First-principles data

Within DFT (PBEsol), iron replacing nickel in tetragonal GdNi2O4 in I41/a (1 in 8) is found to have a lattice parameter along the a axis of 5.580 angstrom, a cell length c of 9.524 angstrom, an avg. dopant–NN distance (4 neighbors) of 1.835 angstrom and a per-atom volume change ΔV/V0 of 0.354 %. Within DFT (r2SCAN), neutral interstitial copper in trigonal CdTiTeO6 in P312 (27-atom cell) is found to have a greatest distance moved by any host atom of 0.252 angstrom.